{"formula": "Pa₂NiGa₄Bi₂", "sg": "I4/mmm", "xc": "DFT (r2SCAN)", "computed band gap [eV]": 0.00}
{"formula": "fourfold O beside Nb and Si in HfO2 at Δμ(O) = −3 eV", "xc": "VASP (PBEsol, Makov-Payne)", "remark": "Fermi level 2 eV below the conduction edge", "formation energy [eV]": 1.35}
{"formula": "La2BeTiO6", "sg": "R-3", "xc": "DFT (r2SCAN)", "energy of formation [eV/atom]": -3.41}
{"formula": "MgZnS₂", "sg": "I4̄2d", "xc": "DFT (r2SCAN)", "shear modulus [GPa]": 27, "Young's modulus [GPa]": 71}
{"formula": "BiGaO₃", "sg": "R3̄", "xc": "r2SCAN+rVV10", "density [g/cm³]": 7.48, "energy above competing phases [meV/atom]": 75, "cohesive energy [eV/atom]": 4.51}
{"formula": "TbRhSb", "sg": "Pnma", "xc": "DFT (r2SCAN)", "remark": "4f moments left out", "net moment [μB/atom]": 0.00}
{"formula": "Y4Ti3WSi4", "sg": "P-42m", "xc": "DFT (r2SCAN)", "energy of formation [eV/atom]": -0.70}
{"formula": "Mg₄B₆O₁₃", "sg": "I4̄3m", "case": "ion: Mg, by: vacancy", "xc": "the learned potential PET-MAD (on structures that it relaxed and DFT didn't)", "migration barrier for Mg by vacancies, by a learned potential [eV]": 1.87, "migration barrier for Mg by vacancies in all three directions, by a learned potential [eV]": 1.87}
{"formula": "La₃Pb(110) surface", "sg": "Pm3̄m", "xc": "DFT (PBE)", "work function [eV]": 2.78}
{"formula": "KSnP", "sg": "P63mc", "xc": "r2SCAN+rVV10", "net moment [μB/atom]": 0.00}
{"formula": "ErPt₂Si₂(112) surface", "sg": "I4/mmm", "xc": "DFT (r2SCAN)", "surface energy [J/m2]": 1.39}
{"formula": "RbLi₃Pt₆", "sg": "P6̄2m", "xc": "DFT (PBE)", "density [g/cm³]": 10.76, "energy above competing phases [meV/atom]": -42, "cohesive energy [eV/atom]": 4.36, "states at Fermi level [per eV per atom]": 0.32}
{"formula": "cation-first Mg₂Cd₂Se₃Te/In₂PAs interface with In₂PAs under +0.5% strain", "xc": "DFT (PBEsol)", "size of the barrier's strain [%]": 1.81}
{"formula": "K₂HoCl₅", "sg": "Pnma", "xc": "r2SCAN+rVV10", "energy of formation [eV/atom]": -2.56}
{"formula": "ZrSiTe", "sg": "P4/nmm", "xc": "DFT (r2SCAN)", "density [g/cm³]": 5.87, "energy above competing phases [meV/atom]": -37, "cohesive energy [eV/atom]": 5.11, "states at Fermi level [per eV per atom]": 0.23, "expt.": "density = 6.309 g/cm³ (tetragonal, X-ray density from lattice parameters)"}
{"formula": "CuInSe2, doped with 10^18 cm⁻³ Zn, grown at 600 °C with anion share 0.9 and copper share 1", "xc": "HSE with 33% exact exchange", "acceptor level [eV]": 0.0386}
{"formula": "Zr₂MoTc(110) surface", "sg": "Fm3̄m", "xc": "r2SCAN+rVV10", "work function [eV]": 4.37}
{"formula": "Sn4TeSe3", "sg": "Pm", "xc": "vdW-DF-cx", "volume [Å³/atom]": 27.6}
{"formula": "Y₃O₃SCl", "sg": "R3̄m", "xc": "DFT (r2SCAN)", "net moment [μB/atom]": 0.00}
{"formula": "TlSbO3", "sg": "C2/m", "xc": "r2SCAN+rVV10", "density [g/cm³]": 6.76, "energy above competing phases [meV/atom]": 13, "cohesive energy [eV/atom]": 4.15}
{"formula": "Sm₃Sc₃Pd₂Pt", "sg": "P6̄2m", "xc": "DFT (r2SCAN)", "remark": "4f moments left out; the magnetic order is undecided", "net moment [μB/atom]": 0.08}
{"formula": "rhombohedral LaGaO₃(101̄1) surface", "xc": "DFT (r2SCAN)", "surface energy [J/m2]": 1.48}
{"formula": "Sc₂O₂S", "sg": "P6₃/mmc", "case": "start: r²SCAN", "xc": "GW (G0W0@r2SCAN)", "computed band gap [eV]": 3.87}
{"formula": "YPb₂", "sg": "Cmcm", "xc": "DFT (PBE)", "net moment [μB/atom]": 0.00}